Computed values

compound  symmetry  theory  remark  result
Al2InBNP3  Cm  DFT-PBEsol  -  shear modulus (Hill average) 54.69 GPa; Young's modulus (Hill average) 139.0 GPa; highest zone-centre vibration of the computed cell 854.3 cm⁻¹; energy of mixing from Al3BNP3 and In3BNP3 in the Cm structure -58.79 meV/atom; Poisson's ratio (Hill average) 0.271; longitudinal speed of sound in a polycrystal 6.968 km/s
MoCoSi  P-62m  MACE-MPA-0 (machine-learned potential)  -  shear modulus (Hill average) 108.7 GPa; Young's modulus (Hill average) 286.4 GPa; elastic constant C11 372.7 GPa; elastic constant C12 159.2 GPa; elastic constant C13 238.3 GPa; elastic constant C33 349.8 GPa
inverse Heusler Mn2NiGa  F-43m  PET-OMat-S (machine-learned potential)  doubtful: the cell is unstable against strain in DFT  shear modulus (Hill average) 57.09 GPa; Young's modulus (Hill average) 152.0 GPa; elastic constant C11 175.1 GPa; elastic constant C12 137.7 GPa; elastic constant C44 115.3 GPa; Poisson's ratio (Hill average) 0.331
Pb3Sn2SeTe4  R3m  DFT-PBEsol  -  shear modulus (Hill average) 29.22 GPa; Young's modulus (Hill average) 72.67 GPa; elastic constant C11 84.80 GPa; elastic constant C12 20.84 GPa; elastic constant C13 36.32 GPa
Na2Li2ZrO4  C2/m  MACE-MPA-0 (machine-learned potential)  -  shear modulus (Hill average) 36.33 GPa; Young's modulus (Hill average) 90.97 GPa; Poisson's ratio (Hill average) 0.252; longitudinal speed of sound in a polycrystal 5.903 km/s; transverse speed of sound in a polycrystal 3.400 km/s; elastic Debye temperature 482.7 K
Sc3In3AlGaN8  P2/m  DFT-PBEsol  -  shear modulus (Hill average) 112.8 GPa; Young's modulus (Hill average) 285.4 GPa; highest zone-centre vibration of the computed cell 639.4 cm⁻¹; energy of mixing from Sc3In3Ga2N8 and Sc3In3Al2N8 in the P2/m structure 0.278 meV/atom; Poisson's ratio (Hill average) 0.266; longitudinal speed of sound in a polycrystal 7.426 km/s
RbAuS  P-6m2  MACE-MPA-0 (machine-learned potential)  -  shear modulus (Hill average) 13.62 GPa; Young's modulus (Hill average) 36.15 GPa; elastic constant C11 74.39 GPa; elastic constant C12 49.42 GPa; elastic constant C13 16.58 GPa; elastic constant C33 36.88 GPa
Hg3STe2  Imm2  DFT-PBEsol  -  shear modulus (Hill average) 14.38 GPa; Young's modulus (Hill average) 39.11 GPa; Poisson's ratio (Hill average) 0.360; longitudinal speed of sound in a polycrystal 2.885 km/s; transverse speed of sound in a polycrystal 1.350 km/s; elastic Debye temperature 143.8 K
Pd3IrGeSi3  R3  PET-OMat-S (machine-learned potential)  -  shear modulus (Hill average) 18.35 GPa; Young's modulus (Hill average) 52.82 GPa; elastic constant C11 193.9 GPa; elastic constant C12 121.5 GPa; elastic constant C13 120.0 GPa; elastic constant C33 190.4 GPa
InAl2P2As  Imm2  PET-OMat-S+D3(BJ) (machine-learned potential)  -  shear modulus (Hill average) 38.17 GPa; Young's modulus (Hill average) 97.88 GPa; Poisson's ratio (Hill average) 0.282; Vickers hardness (empirical estimate) 5.764 GPa; longitudinal speed of sound in a polycrystal 5.798 km/s; transverse speed of sound in a polycrystal 3.195 km/s
Zn4SSe2Te  Pmm2  PET-OMAD-S (machine-learned potential)  -  shear modulus (Hill average) 27.48 GPa; Young's modulus (Hill average) 71.63 GPa; highest zone-centre vibration of the computed cell 298.8 cm⁻¹; Poisson's ratio (Hill average) 0.303; longitudinal speed of sound in a polycrystal 4.296 km/s; transverse speed of sound in a polycrystal 2.284 km/s
Co3SiAl2  P4/mmm  HSE12  doubtful  shear modulus (Hill average) 111.0 GPa; Young's modulus (Hill average) 266.1 GPa; elastic constant C11 289.4 GPa; elastic constant C12 95.60 GPa; elastic constant C13 80.20 GPa; elastic constant C33 240.6 GPa